formula & case & functional & remark & result \\
\hline
amorphous SiO$_2$ bearing 4.1 OH groups per square nanometer & C atom (in C8H20HfN2; bonded to 2 H, N and C; one of 4 alike) of the adsorbed product of the step O-H* + O-Hf(NEt2)3* → (O)2Hf(NEt2)2* + HNEt2 (earlier: Hf(NEt2)4 binds at O-H and loses NEt2 as HNEt2), at a coverage of 0.69/nm² & HSE06 ΔSCF on r2SCAN+rVV10 geometries & not checked against measurements; one small patch, and a learned potential made the glass; the surface is metastable, as it has a lower form; the product may have lower forms & core-level C 1s binding-energy shift (relative to C bonded to 2 H, N and C in gaseous Hf(NEt2)4) -0.01 eV \\
hydroxylated m-HfO$_2$($\bar{1}$11) surface with terminal OH, bridging OH and H$_2$O coverages of 2.3, 2.3 and 2.3 nm⁻² & C atom (in C2H3O2; bonded to 2 O and C) of reacted acetic acid (split into C2H3O2 (on Hf) and H (on O)), at a coverage of 0.76/nm² & PBEsol ΔSCF on r2SCAN+rVV10 geometries & not checked against measurements; other products may be lower; less sure, as electrons probably drifted into a level that the hole pulls down & C 1s CLS vs. the C site with 2 O and one C as bonded neighbors in gas-phase AcOH -1.76 eV \\
bare Ru(0001) & C atom (in C6H6N; bonded to H and 2 C, and to Ru of the surface; C-C 1.43 to 1.44 Å, C-surface Ru 2.17 Å; one of 3 alike) of the adsorbed product of the step aniline → NHPh* + H* (aniline dissociates at a bond to H), coverage 0.99 per nm² & RPBE ΔSCF on r2SCAN+rVV10 geometries & not checked against measurements; the product may have lower forms & C 1s XPS chemical shift, vacuum-referenced by adding the adsorbate-free surface's work function, with respect to C bound to H and 2 C in gas-phase aniline (1.39 and 1.40 Å from its heavy neighbours) -0.70 eV \\
bare (0001) surface of α-Al$_2$O$_3$ & C atom (in C2H6FSi; bonded to 3 H and Si; one of 2 alike) of reacted SiMe3F (split into C2H6FSi (on Al and O) and CH3 (on Al)), at a coverage of 0.73/nm² & HSE06 ΔSCF on r2SCAN+rVV10 geometries & not checked against measurements; other products may be lower & core-level C 1s binding-energy shift (relative to C bonded to 3 H and Si in gaseous SiMe3F) -0.61 eV \\
clean Mo(110) & C atom (in C2H5; bonded to 3 H and C, and to Mo of the surface) of reacted AlEt3 (split into C4H10Al (on Mo) and C2H5 (on Mo)), at a coverage of 0.89/nm² & r2SCAN ΔSCF on r2SCAN+rVV10 geometries & not checked against measurements; other products may be lower & core-level C 1s binding-energy shift (relative to C bonded to 3 H and C in gaseous AlEt3, after adding the adsorbate-free surface's work function) -0.45 eV; initial-state part of the C 1s shift (relative to C bonded to 3 H and C in gaseous AlEt3, after adding the adsorbate-free surface's work function) 2.42 eV; final-state (screening) part of the C 1s shift (relative to C bonded to 3 H and C in gaseous AlEt3, after adding the adsorbate-free surface's work function) -2.87 eV \\